{"formula": "hydrolysis of the Si–O bond in the SiO2 cluster model Si(OSiH3)(OH)2-OSiH3 by H2O in aqueous solution", "case": "no explicit water beyond the model, etchant concentration 1 mol·L⁻¹, secondary associative path (not the lowest found)", "xc": "ωB97M-V/C-PCM//B3LYP-D4", "remark": "this method missed its lab check", "Gibbs energy barrier at 25 °C (largest rise from the reactants or any minimum reached first) [kJ/mol]": 143.1}
{"formula": "aqueous cleavage of the Si-O bond of Si(CH3)2-O in the ring Si(CH3)2O(SiH2O) (a cluster model of a low-k organosilicate) by OH⁻", "case": "reactants plus 3 explicit H2O, etchant conc. 1 M, direct non-adduct route", "xc": "ωB97M-V/SMD//B3LYP-D4", "remark": "this method missed its lab check", "Gibbs energy barrier at 25 °C (largest rise from the reactants or any minimum reached first) [kJ/mol]": 36.9, "log10 of the Eyring rate per bond in s⁻¹ (25 °C, 1 mol/L of etchant)": 6.3, "log10 of the second-order Eyring rate constant per bond in L mol⁻¹ s⁻¹ (25 °C, dilute limit)": 6.3}
{"formula": "aqueous HO2⁻ etch step that breaks the Si-N bond of the SiCN model cluster Si(CH3)3-NHSiH3 but not the etchant's O-O bond", "case": "plus 3 explicit H2O, etchant conc. 1 M, proceeding associatively on a path other than the lowest found", "xc": "LC-ωPBE-D3(BJ)/SMD//B3LYP-D4", "remark": "this method missed its lab check; ωB97M-V's Si-N barriers are far below those from measured etch rates", "Gibbs energy barrier at 25 °C (largest rise from the reactants or any minimum reached first) [kJ/mol]": 97.4}
{"formula": "aqueous-phase oxidation of SiF3-Ge(SiH3)3 (a cluster representing SiGe) at the Si-Ge bond by the HO2⁻ ion", "case": "3 additional explicit water molecules, 1 M etchant, stepwise oxidation", "xc": "LC-ωPBE-D3(BJ)/SMD//B3LYP-D4", "remark": "this method missed its lab check; ωB97M-V's barriers for Ge and SiGe are far above those from measured etch rates", "Gibbs energy barrier at 25 °C (largest rise from the reactants or any minimum reached first) [kJ/mol]": 59.3, "log10 of the Eyring rate per bond in s⁻¹ (25 °C, 1 mol/L of etchant)": 2.4}
{"formula": "aqueous cleavage of the Ge-Si bond of Ge(OH)2-Si on an edge of a ten-atom cage cut from silicon and capped with H, as on a (100) face, with Si elsewhere (a cluster model of SiGe) by HF", "case": "associative pathway, 3 additional explicit waters, etchant concentration 1 mol/L", "xc": "LC-ωPBE-D3(BJ)/SMD//B3LYP-D4", "remark": "this method missed its lab check; ωB97M-V's barriers for Ge and SiGe are far above those from measured etch rates", "Gibbs energy barrier at 25 °C (largest rise from the reactants or any minimum reached first) [kJ/mol]": 149.4, "log10 of the Eyring rate per bond in s⁻¹ (25 °C, 1 mol/L of etchant)": -13.4}
{"formula": "hydrolysis of the Si–Ge bond in the SiGe cluster model Si(GeH3)(OH)2-GeH3 by H2O in aqueous solution", "case": "associative reaction in pure water with 6 more waters included explicitly", "xc": "PBE0-D3(BJ)/SMD//B3LYP-D4", "remark": "this method missed its lab check; ωB97M-V's barriers for Ge and SiGe are far above those from measured etch rates", "Gibbs energy barrier at 25 °C (largest rise from the reactants or any minimum reached first) [kJ/mol]": 66.2, "log10 of the Eyring rate per bond in s⁻¹ (25 °C, in pure water)": 1.2}
{"formula": "the aqueous oxidation of the Ge-Ge bond of Ge(OH)2-Ge on an edge of a ten-atom cage cut from germanium and capped with H, as on a (100) face (a cluster model of germanium) by H2O2", "case": "3 further explicit waters, etchant at 1 mol/L, an alternative to the lowest path found, multistep oxidation", "xc": "ωB97M-V/SMD//B3LYP-D4", "remark": "this method missed its lab check; ωB97M-V's barriers for Ge and SiGe are far above those from measured etch rates", "Gibbs energy barrier at 25 °C (largest rise from the reactants or any minimum reached first) [kJ/mol]": 145.9}
{"formula": "F⁻-induced Si–N bond scission in Si(NHSiH3)F2-NHSiH3 (a cluster representing silicon nitride) in water", "case": "plus 3 explicit H2O, etchant conc. 1 M, proceeding associatively on a path other than the lowest found", "xc": "DLPNO-CCSD(T)/CBS//B3LYP-D4 plus ωB97M-V/SMD solvation", "remark": "this method missed its lab check; ωB97M-V's Si-N barriers are far below those from measured etch rates", "Gibbs energy barrier at 25 °C (largest rise from the reactants or any minimum reached first) [kJ/mol]": 70.5}
{"formula": "aqueous cleavage of the Hf-O bond of Hf(OH)3-OZr(OH)3 (a cluster model of doped or mixed HfO2) by F⁻", "case": "3 additional explicit H₂O, etchant at 1 mol L⁻¹, path starting with binding of the new group at the metal center", "xc": "r2SCAN-D4/SMD//B3LYP-D4", "remark": "this method missed its lab check; the metal has fewer neighbors than in many solids, so may react far more easily than its film; the metal may hold too few waters; ωB97M-V's barriers on metals are below measured ones; forms with a further bridge, which can be much lower, were left out", "Gibbs energy barrier at 25 °C (largest rise from the reactants or any minimum reached first) [kJ/mol]": 51.0, "log10 of the Eyring rate per bond in s⁻¹ (25 °C, 1 mol/L of etchant)": 3.9}
{"formula": "B(OH)2-OSi(OH)3 + F⁻ reaction in water (B-O cleavage, borosilicate glass cluster model)", "case": "associative pathway, 6 additional explicit waters, etchant concentration 1 mol/L", "xc": "LC-ωPBE-D3(BJ)/SMD//B3LYP-D4", "remark": "this method missed its lab check", "Gibbs energy barrier at 25 °C (largest rise from the reactants or any minimum reached first) [kJ/mol]": 59.0, "log10 of the Eyring rate per bond in s⁻¹ (25 °C, 1 mol/L of etchant)": 2.5}
{"formula": "the aqueous cleavage of the B-O bond of BF2-OSi(OH)3 (a cluster model of borosilicate glass) by OH⁻ with N(CH3)4⁺", "case": "3 further explicit waters, etchant at 1 mol/L, its parts already together, an alternative to the lowest path found, associative path", "xc": "ωB97M-V/C-PCM//B3LYP-D4", "remark": "this method missed its lab check; rough, as a constrained structure stands in for a saddle", "Gibbs energy barrier at 25 °C (largest rise from the reactants or any minimum reached first) [kJ/mol]": 103.0}
{"formula": "H3PO4-induced splitting of SiF3-OSi(OH)3 (SiO2 model cluster) at its Si–O bond under aqueous conditions", "case": "no additional explicit waters, 1 M etchant, associative pathway", "xc": "PBE0-D3(BJ)/SMD//B3LYP-D4", "remark": "this method missed its lab check", "Gibbs energy barrier at 25 °C (largest rise from the reactants or any minimum reached first) [kJ/mol]": 57.9, "log10 of the Eyring rate per bond in s⁻¹ (25 °C, 1 mol/L of etchant)": 2.7}
{"formula": "Ge-Ge bond of the germanium cluster model Ge(GeH3)3-GeH3 undergoing oxidation by H2O2 plus HCl in aqueous solution", "case": "microsolvated by 3 additional waters, 1 M etchant with its components preassociated, oxidation in a single step", "xc": "ωB97M-V/SMD//B3LYP-D4", "remark": "this method missed its lab check; probably too high, as this functional overestimates saddles with a long O-O bond; ωB97M-V's barriers for Ge and SiGe are far above those from measured etch rates", "Gibbs energy barrier at 25 °C (largest rise from the reactants or any minimum reached first) [kJ/mol]": 145.5, "log10 of the Eyring rate per bond in s⁻¹ (25 °C, 1 mol/L of preassociated etchant)": -12.7}
{"formula": "the aqueous cleavage of the Ge-Ge bond of Ge(GeH3)(OH)2-GeH3 (a cluster model of germanium) by HF", "case": "2 further explicit waters, etchant at 1 mol/L, direct path with no adduct", "xc": "ωB97M-V/SMD//B3LYP-D4", "remark": "this method missed its lab check; ωB97M-V's barriers for Ge and SiGe are far above those from measured etch rates", "Gibbs energy barrier at 25 °C (largest rise from the reactants or any minimum reached first) [kJ/mol]": 137.7, "log10 of the Eyring rate per bond in s⁻¹ (25 °C, 1 mol/L of etchant)": -11.3, "log10 of the second-order Eyring rate constant per bond in L mol⁻¹ s⁻¹ (25 °C, dilute limit)": -11.3}
{"formula": "wet-etch step in which aqueous H3O⁺ breaks the Si-Cl bond of Si(SiH3)3-Cl (a model cluster for silicon previously etched with a halogen) by acid hydrolysis", "case": "associative pathway, 4 additional explicit waters, etchant concentration 1 mol/L", "xc": "ωB97M-V/C-PCM//B3LYP-D4", "remark": "this method missed its lab check; probably too high, as the hydronium must stay beside the bond", "Gibbs energy barrier at 25 °C (largest rise from the reactants or any minimum reached first) [kJ/mol]": 68.5, "log10 of the Eyring rate per bond in s⁻¹ (25 °C, 1 mol/L of etchant)": 0.8}
{"formula": "the aqueous oxidation of the Si-H bond of Si(OSiH3)(SiH3)2-H (a cluster model of silicon's native oxide) by peracetic acid with HF", "case": "3 further explicit waters, etchant at 1 mol/L, its parts already together, multistep oxidation", "xc": "ωB97M-V/SMD//B3LYP-D4", "remark": "this method missed its lab check", "Gibbs energy barrier at 25 °C (largest rise from the reactants or any minimum reached first) [kJ/mol]": 109.5, "log10 of the Eyring rate per bond in s⁻¹ (25 °C, 1 mol/L of preassociated etchant)": -6.4}